Computed values

Formula	Case	Functional	Remark	Principal ³¹P hyperfine value (smallest in size) [MHz]	Principal ³¹P hyperfine value (middle in size) [MHz]	Principal ³¹P hyperfine value (largest in size) [MHz]
GaP	vacancy–H defect pair (V<sub>P</sub>–H<sub>i</sub>), charge +1, spin 1/2, about Cs symmetry, nucleus: P with 4 Ga at 2.35 to 2.38 Å, 2.37 Å from the atom with the most spin, mean of 2 alike	HSE06 hybrid DFT	this charge is never the stable one; the isotropic part lacks core polarization	37.8	40.3	61.5